Computed values

Compound  Space group  Theory  Remark  Formation energy per atom [eV per atom]
Hg3MgS4  R3m, no. 160  r²SCAN  -  -0.55
AsS4Ti  P2/m, no. 10  r²SCAN  doubtful: it includes the strain energy of another functional's geometry  -0.72
Ir2NiSi2  P-3m1, no. 164  r²SCAN  -  -0.59
CoGeIrMn  F-43m, no. 216  optB88-vdW  -  -0.18
wolframite-type GaO4Ta  -  HSE06  -  -2.53
AgIr4Ta3  P4/mmm, no. 123  r²SCAN  -  -0.41
NiSn2Zr6  P-62m, no. 189  r²SCAN  -  -0.49
SnMo2S4Te2  Cm  r²SCAN  doubtful: it includes the strain energy of another functional's geometry  -0.52
Se2SnTe6Zr3  P2/m, no. 10  mBEEF  doubtful: it includes the strain energy of another functional's geometry  -0.84
ReS4Sn  P3m1, no. 156  HSE06  doubtful: it includes the strain energy of another functional's geometry  -0.24
Ba2IrO6Zn  Fm-3m, no. 225  LDA  doubtful: it includes the strain energy of another functional's geometry  -2.33
B3Mn5  I4/mcm, no. 140  r²SCAN  -  -0.33